{"compound": "CuGeO₃", "system": "Li dopant on a Cu site (Li_Cu) in a sheet, 1/6 substitution", "method": "BLYP", "electron affinity [eV]": 6.22}
{"compound": "Na2CdSiSe4", "space_group": "I-42m", "system": "(100) surface, 11.2 Å film", "method": "DFT-HSE06", "electron affinity [eV]": 3.52}
{"compound": "Pb4S2SeTe", "space_group": "R-3m", "system": "(10-10) surface, 5.0 Å film", "method": "AM05", "electron affinity [eV]": 3.87}
{"compound": "ZrTiS2Se2", "space_group": "P2/m", "system": "sheet, 2 layers", "method": "r2SCAN+rVV10", "electron affinity [eV]": 5.74}
{"compound": "LuSeO3Cl", "space_group": "Pnma", "system": "(010) surface, 6.8 Å film", "method": "HISS", "electron affinity [eV]": 1.88}
{"compound": "TmVO4", "space_group": "I41/amd", "system": "(110) surface, 5.0 Å film", "method": "DFT-r2SCAN", "electron affinity [eV]": 6.22}
{"compound": "monoclinic CoCl₃", "space_group": "C2/m", "system": "nanosheet, 2L", "method": "rVV10", "electron affinity [eV]": 5.67}
{"compound": "monoclinic Ti₂ZrHf₂S₁₀", "space_group": "C2/m", "system": "nanosheet, 1-layer-thick film", "method": "DFT (LDA)", "electron affinity [eV]": 5.88}
{"compound": "triclinic CuAsO₂", "space_group": "P1̄", "system": "nanosheet, 1-layer-thick film", "method": "sX-LDA", "electron affinity [eV]": 2.66}
{"compound": "rhombohedral SnPbSSe(101̄0) slab", "space_group": "R3̄m", "system": "4.8 Å thick film", "method": "rSCAN", "remark": "doubtful: a label or description may not fit the structure that was computed", "electron affinity [eV]": 4.18}
{"compound": "cubic HgSr₂Ge(110) slab", "space_group": "Fm3̄m", "system": "5.5 Å thick film", "method": "DFT-r2SCAN", "electron affinity [eV]": 2.71}
{"compound": "trigonal AuMgP(112̄0) slab", "space_group": "P3m1", "system": "10.3 Å thick film", "method": "HISS+SOC", "remark": "doubtful: this k-mesh is coarse for a metal", "electron affinity [eV]": 4.71}
{"compound": "tetragonal La₂AsSb(110) slab", "space_group": "P4/mmm", "system": "12.6 Å thick film", "method": "TASK", "electron affinity [eV]": 3.21}
{"compound": "rhombohedral TlCsO₂(112̄0) slab", "space_group": "R3̄m", "system": "5.3 Å thick film", "method": "DFT-HSE06", "electron affinity [eV]": 1.91}
{"compound": "Zn5Se3Te2", "space_group": "R3m", "system": "(11-20) surface, 6.2 Å film", "method": "DFT-HSE06", "electron affinity [eV]": 3.30}
{"compound": "hexagonal ScPo(112̄0) slab", "space_group": "P6₃/mmc", "system": "8.0 Å thick film", "method": "DFT-r2SCAN", "electron affinity [eV]": 3.45}
{"compound": "monoclinic FeCa₂N₂(001) slab", "space_group": "C2/m", "system": "16.9 Å thick film", "method": "DFT-HSE06", "remark": "not the ground state; doubtful", "electron affinity [eV]": 1.28}
{"compound": "monoclinic B₂S₂O₉", "space_group": "C2", "system": "nanosheet, 3L", "method": "DFT (LDA)", "electron affinity [eV]": 1.67}
{"compound": "KPrS2", "space_group": "R-3m", "system": "(11-20) surface, 4.1 Å film", "method": "HSEsol", "remark": "doubtful: this k-mesh is coarse for a metal", "electron affinity [eV]": 1.56}
{"compound": "DyAgTe2", "space_group": "P-421m", "system": "(001) surface, 4.7 Å film", "method": "LDA+U", "electron affinity [eV]": 4.40}
{"compound": "monoclinic N₂S₃Cl₂", "space_group": "P2₁", "system": "nanosheet, 3L", "method": "r2SCAN+D4", "remark": "doubtful", "electron affinity [eV]": 4.57}
{"compound": "CsAgSe4", "space_group": "P212121", "system": "(010) surface, 8.9 Å film", "method": "MVS", "remark": "doubtful: the cell's symmetry or starting geometry may have kept it from a lower structure", "electron affinity [eV]": 3.92}
{"compound": "rhombohedral Sc₂PBi(112̄0) slab", "space_group": "R3̄m", "system": "3.8 Å thick film", "method": "DFT-PBEsol", "electron affinity [eV]": 4.11}
{"compound": "tetragonal GaIn₄AsSb₄(100) slab", "space_group": "I4̄m2", "system": "4.5 Å thick film", "method": "BEEF-vdW", "electron affinity [eV]": 4.16}
{"compound": "trigonal Zn₂CdS₂Te(112̄0) slab", "space_group": "P3m1", "system": "10.2 Å thick film", "method": "r2SCAN+D3(BJ)", "electron affinity [eV]": 3.78}
{"compound": "2H-AlCuO₂(101̄0) slab", "space_group": "P6₃/mmc", "system": "9.9 Å thick film", "method": "DFT-HSE06", "electron affinity [eV]": 2.64}
{"compound": "monoclinic Al₂GaN₃(010) slab", "space_group": "Cc", "system": "4.7 Å thick film", "method": "DFT-PBEsol", "electron affinity [eV]": 3.84}
{"compound": "Ca2ZrSnS6", "space_group": "P21/c", "system": "(010) surface, 3.5 Å film", "method": "PBE0@PBE", "electron affinity [eV]": 3.45}
{"compound": "Mo₄S₅Se₂Te", "system": "nanosheet", "method": "DFT-PBEsol", "remark": "doubtful", "electron affinity [eV]": 3.69}
{"compound": "trigonal TlAg₂NaSe₂(112̄0) slab", "space_group": "P3̄m1", "system": "8.9 Å thick film", "method": "DFT-HSE06", "electron affinity [eV]": 3.40}
{"compound": "tetragonal MgCs₂Cl₄(100) slab", "space_group": "I4/mmm", "system": "10.1 Å thick film", "method": "N12-SX", "electron affinity [eV]": 1.14}
{"compound": "orthorhombic ZnCaBaAs₂(110) slab", "space_group": "Cmc2₁", "system": "16.7 Å thick film", "method": "HSEsol", "electron affinity [eV]": 1.75}